DFT results

According to LAK, Fe2PtAl3 (P4/mmm) has a mean density of states in a window of roughly ±0.2 eV centred on EF of 0.653 states/eV per atom, a spin polarization near EF of -46.08 % and a largest local magnetic moment (spin contribution) of 2.124 μB.
According to MS-B86bl, Ti2FeIrCo2Al2 (P-4m2) has a mean density of states in a window of roughly ±0.2 eV centred on EF of 0.256 states/eV per atom, a spin polarization near EF of 99.46 % and a largest local magnetic moment (spin contribution) of 0.997 μB.
At the DFT (r2SCAN) level, Pt3Si (No. 12) ((001) plane strained biaxially by +1.5%, remaining dimensions unchanged) shows a mean density of states in a window of roughly ±0.2 eV centred on EF of 0.206 states/eV per atom, a strain energy of 9.849 meV/atom and a half-trace of the in-plane stress tensor (compression negative) of 6.750 GPa.
At the BEEF-vdW level, purple plague (Al2Au) (biaxially strained by +2% in the (111) plane) shows a mean density of states in a window of roughly ±0.2 eV centred on EF of 0.316 states/eV per atom, an average band velocity magnitude at EF of 10.51 10⁵ m/s, a strain energy of 7.053 meV/atom and a half-trace of the in-plane stress tensor (compression negative) of 3.312 GPa.
At the DFT (PBEsol) level, WTa2SiC4 (No. 156) shows a mean density of states in a window of roughly ±0.2 eV centred on EF of 0.489 states/eV per atom.
According to DFT-LDA, ZrHf2N2 (No. 160) (under an applied pressure of 10 GPa) has a mean density of states in a window of roughly ±0.2 eV centred on EF of 0.446 states/eV per atom.
At the rev-vdW-DF2 level, PbSiP2 (P3m1) (-3% biaxial strain in the (0001) plane) shows a mean density of states in a window of roughly ±0.2 eV centred on EF of 0.152 states/eV per atom, an average band velocity magnitude at EF of 2.985 10⁵ m/s, a strain energy of 19.66 meV/atom and a half-trace of the in-plane stress tensor (compression negative) of -4.073 GPa.
At the r2SCAN+rVV10 level, TaCo2Al5 (I4/mmm) (at 3 GPa) shows a mean density of states in a window of roughly ±0.2 eV centred on EF of 0.149 states/eV per atom.